Computed values

gaseous SiOClBr, name: bromochlorooxosilicon; G0W0@ωB97X-D3(BJ)//ωB97X-D3(BJ); electron binding energy of occupied level 1, numbered downward from the highest with degenerate levels taken together: 11.3 eV; electron binding energy of occupied level 2, numbered downward from the highest with degenerate levels taken together: 11.7 eV; electron binding energy of occupied level 3, numbered downward from the highest with degenerate levels taken together: 12.3 eV; electron binding energy of occupied level 4, numbered downward from the highest with degenerate levels taken together: 12.6 eV; electron binding energy of occupied level 5, numbered downward from the highest with degenerate levels taken together: 12.8 eV; electron binding energy of occupied level 6, numbered downward from the highest with degenerate levels taken together: 14.0 eV
wurtzite BeO [P6_3mc, #186], interstitial B (B_i), charge +3, no free-carrier scattering, 1e20 defects/cm³, averaged over directions; PBEsol (partly with r²SCAN force constants) + T-matrix and Boltzmann transport (remark: the same calculation in r2SCAN missed its lab check on dopants that give free carriers; the defect's scattering is probably a little low); κ_lat at room temperature with boundary scattering (L = 20 nm): 38.1 W/m·K; κ_lat at room temperature with boundary scattering (L = 100 nm): 73.5 W/m·K; κ_lat at room temperature with boundary scattering (L = 1000 nm): 116 W/m·K
interstitial hydrogen in amorphous indium tin oxide (In:Sn = 1:1); HSE06 (relaxed in HSE06) (remark: a learned potential made the glass; not checked against measurements; the RPA puts such levels lower in energy; some of its traps are shallow in r2SCAN, and may ionise in a larger cell); standard deviation among sites of the thermodynamic charge transition level (+1/-1): 0.23 eV; site-to-site standard deviation of the +1/-1 thermodynamic transition level, allowing any energy-lowering hop in each charge state: 0.24 eV
an interstitial O2 molecule in amorphous In-Ga-Zn oxide (In:Ga:Zn = 1:4:1), mean over sites beside voids; DD-PBE0 (remark: a learned potential made the glass; not checked against measurements, and a related check on crystals missed); (0/2-) CTL below the CBM: 1.25 eV; (0/1-) CTL below the CBM: 1.32 eV; (1-/2-) CTL below the CBM: 1.17 eV
dimerized Si(100) slab (2×1 reconstruction, one terminal H per dimer atom), gain peak (mostly the C-C stretch of CH bonded to two C and Ru; the higher in wavenumber of 2 such) in the infrared difference spectrum (after less before, reacting groups only, field normal to the surface, 20 cm-1 line width) of the step Si-H* + RuCp2 → Si-Ru(C5H5)* + CpH, 1.2 nm² cell; r²SCAN+rVV10 (remark: not checked against measurements; the product may have lower forms); IR intensity gain per cell, expressed as a single line of equal peak height: 1.2 km/mol
hexagonal HfB2 [P6/mmm, #191], Zn substitutional on Hf (ZnHf), rich limits set by the pure elements or spontaneous vacancies, ignoring other compounds; RPBE on r²SCAN geometries (remark: not checked against measurements; may not be converged with the cell's size); dissolution energy of Zn from bulk Zn (Hf-rich): 4.38 eV; dissolution energy of Zn from bulk Zn (B-rich): 1.45 eV
4H-SiC [P6_3mc, #186], Cl–Al defect pair (ClC–AlSi), 4H polytype, charge +1, spin 1/2, on the hexagonal site of C and the hexagonal site of Si, about Cs symmetry, nucleus: Si with 4 C at 1.88 to 1.90 Å and 1 Si at 2.62 Å, 2.62 Å from the atom with the most spin, mean of 2 alike; PBEsol on HSE06 geometries; integrated spin magnetization in the atom's Voronoi volume: 0.043 electrons
a-In–Ga–Zn–O with cation ratio In:Ga:Zn = 2:3:1, Zn atom (bonded to 5 O at 2.03 to 2.14 Å), defect-free, quenched sample 7; r²SCAN with semicore states (remark: such values missed their lab check; a learned potential made the glass); ⁶⁷Zn quadrupole coupling constant (C_Q): 10.7 MHz